Simulation summary

We ran r²SCAN on amorphous Ta0.52Nb0.28Ba0.2O2.2 (remark: a learned potential made the glass) and found that its ε_s is 18.1.
When amorphous Ta0.37La0.36Hf0.27O2.005 is calculated with r²SCAN (remark: a learned potential made the glass), the ε_s is 20.4.
When amorphous Al0.76Hf0.19La0.05O1.595 is calculated with r²SCAN (remark: a learned potential made the glass), the ε_s is 11.4.
When amorphous Si0.85Al0.15OxNy (N/(N+O) = 0.2) is calculated with r²SCAN (remark: a learned potential made the glass), the ε_s is 5.64.
We ran r²SCAN on amorphous C26H48O10Si16 (ρ = 2.254 g/cm³) (remark: a learned potential made the glass) and found that its ε_s is 5.29.
When amorphous Mg0.5Si0.5OxNy (N/(N+O) = 0.15) is calculated with r²SCAN (remark: a learned potential made the glass), the ε_s is 8.46.
When amorphous Ba0.25Pb0.25Te0.5O1.5 is calculated with r²SCAN (remark: a learned potential made the glass), the ε_s is 16.0.
When amorphous SiOxNy (N/(N+O) = 0.46) is calculated with r²SCAN (remark: a learned potential made the glass), the ε_s is 5.50.
We ran r²SCAN on amorphous Ti90Zn10 oxide (remark: a learned potential made the glass) and found that its ε_s is 30.1.
We ran r²SCAN on amorphous La0.44Hf0.25Pb0.2Si0.11O1.58 (remark: a learned potential made the glass) and found that its ε_s is 21.2.
We ran r²SCAN on amorphous B56Y24Si20 oxide (remark: a learned potential made the glass) and found that its ε_s is 7.81.
When amorphous Zn0.5Si0.23W0.2Mg0.07O1.63 is calculated with r²SCAN (remark: a learned potential made the glass), the ε_s is 10.4.
We ran r²SCAN on amorphous Hf0.52La0.25Si0.23O1.875 (remark: a learned potential made the glass) and found that its ε_s is 16.3.
When amorphous Si61Al39 oxide is calculated with r²SCAN (remark: a learned potential made the glass), the ε_s is 5.02.
We ran r²SCAN on amorphous Zr0.5Pb0.25Ti0.25O1.75 (remark: a learned potential made the glass) and found that its ε_s is 24.0.
When amorphous Ti0.5La0.41Hf0.09O1.795 is calculated with r²SCAN (remark: a learned potential made the glass), the ε_s is 24.2.